Simulation summary

Task: estimate the HSE06 result for Re on As's site in monoclinic As2Se3 (P21/c) (on the 4e site with 3 Se neighbours at a mean 2.43 Å).
Answer: d_min(Re–Se), q = +2 2.28 Å, displacement of Re from the lattice site in charge state +2 0.56 Å, d_min(Re–Se), q = +1 2.37 Å, displacement of Re from the lattice site in charge state +1 0.54 Å, d_min(Re–Se), q = 0 2.30 Å and displacement of Re from the lattice site in charge state 0 0.73 Å